Computed values

HfPt4S4Se6 [C2/m], sheet, 2 layers
functional: HSE06+D3(BJ)
E_vac − E_CBM: 4.57 eV

(110) M-yttrium tantalate surface [C2/c], 14.2 Å thick film
functional: DFT-PBEsol
E_vac − E_CBM: 1.48 eV

(010) Ag2SiTe3 surface [Cmc21], 3.8 Å thick film
functional: mTASK
E_vac − E_CBM: 3.34 eV

SrPb2Te3 [P-3m1], (11-20) surface, 6.9 Å film
functional: sX-LDA
E_vac − E_CBM: 3.95 eV

ordered Cd0.5Hg0.5Te, 2D sheet
functional: HSEsol
E_vac − E_CBM: 3.70 eV

(001) ordered Ge0.8Si0.2 surface [I41/amd], film thickness: 14.0 Å, termination: H
functional: HISS
E_vac − E_CBM: 3.31 eV

RbAuTe [P63/mmc], (11-20) surface, 4.7 Å film
functional: DFT-PBEsol
E_vac − E_CBM: 2.18 eV

(001) germanium ditelluride surface [C2/c], 20.1 Å thick film
functional: DFT-r2SCAN
E_vac − E_CBM: 5.04 eV

SnF3 [Fm-3m], (001) surface, 8.7 Å film
functional: DFT-PBEsol
E_vac − E_CBM: 4.43 eV

(11-20) MgInVCl6 surface [P312], 12.6 Å thick film
functional: r2SCAN+rVV10
E_vac − E_CBM: 5.89 eV

(010) Rb4Au2O surface [C2/m], 4.3 Å thick film
functional: DFT-HSE06
E_vac − E_CBM: 0.88 eV

LaHBr2 [P63/mmc], 2D sheet, 3-layer-thick film
functional: r2SCAN+rVV10
E_vac − E_CBM: 3.11 eV

(110) Na2LiCoH6 surface [Fm-3m], 4.9 Å thick film
functional: SOGGA
E_vac − E_CBM: 1.97 eV

(11-20) Ba2AuN surface [R3m], 6.0 Å thick film
functional: BEEF-vdW
E_vac − E_CBM: 2.38 eV

(010) Ca2O2Cl3 surface [C2/m], 8.0 Å thick film
functional: DFT-HSE06
E_vac − E_CBM: 6.26 eV

(010) Ag2GeS2Te surface [Imm2], 11.9 Å thick film
functional: HISS
E_vac − E_CBM: 4.35 eV

(100) ordered Hg0.75Zn0.25Te surface [I-42m], 16.0 Å thick film
functional: DFT-PBEsol
E_vac − E_CBM: 4.35 eV

(11-20) AlGeP surface [P3m1], 9.8 Å thick film
functional: HSEsol
E_vac − E_CBM: 4.60 eV

(001) Sr2NbN3 surface [C2/c], 6.2 Å thick film
functional: sX-LDA
E_vac − E_CBM: 2.38 eV

HgGaTeI, 2D sheet
functional: DFT-r2SCAN
remark: doubtful
E_vac − E_CBM: 3.78 eV

(010) Pb2Cd2SnSe5 surface [R-3m], 8.4 Å thick film
functional: mBEEF
E_vac − E_CBM: 3.76 eV

(001) CoGeTe surface [Pbca], 11.0 Å thick film
functional: DFT-HSE06
E_vac − E_CBM: 4.46 eV

AgHS [Aem2], 2D sheet, 2-layer-thick film
functional: HISS
E_vac − E_CBM: 3.39 eV

(110) MgCdSSe surface [P4/mmm], 8.2 Å thick film
functional: HISS
remark: doubtful: this k-mesh is coarse for a metal
E_vac − E_CBM: 4.42 eV

nickel disulfide, Pt_Ni defect in a sheet, 1 out of 8
functional: DFT-HSE06
E_vac − E_CBM: 3.87 eV

(001) alpha-cristobalite silicon dioxide surface [P41212], 8.8 Å thick film
functional: SCAN
E_vac − E_CBM: 4.17 eV
measured: SiO2 (amorphous): electron affinity = 0.9 eV (298 K)

ScPb2BiO6 [P21/c], (010) surface, 8.8 Å film
functional: r2SCAN+rVV10
E_vac − E_CBM: 4.75 eV

platinum diselenide, 2D sheet
functional: TPSS
E_vac − E_CBM: 4.28 eV

(001) Mo4AlS8 surface [I-4m2], 9.7 Å thick film
functional: DFT-HSE06
E_vac − E_CBM: 4.91 eV

(100) Cs2CuAuBr6 surface [I4/mmm], 3.8 Å thick film
functional: DFT-r2SCAN
E_vac − E_CBM: 5.12 eV

InAlPSb [Cc], (010) surface, 4.2 Å film
functional: PBEsol+D3(BJ)
E_vac − E_CBM: 3.52 eV

(11-20) TlCdInBr6 surface [P312], 10.5 Å thick film
functional: DFT-HSE06
E_vac − E_CBM: 3.68 eV